First-principles data

Compound, Space group, Functional, Electron DOS effective mass [m0], N_C (300 K) [per cm³], Splitting between the lowest CB and the next like-spin CB [eV], Effective mass of holes [m0], m_dh* [m0], Effective density of states for holes at T = 300 K [per cm³]
Mg2TiTa2O8, C2/c, r2SCAN+U, 8.1, 5.8e+20, 0.02, 15, 16, 1.6e+21